- low-density amorphous InGaZnO$_{4}$ (5.24 g/cm³), Ga atom (bonded to 4 O at 1.81 to 1.88 Å), pristine, quenched model 5: r2SCAN with semicore states (remark: such values missed their lab check; a learned potential made the glass) quadrupole coupling C_Q of ⁷¹Ga -13.4 MHz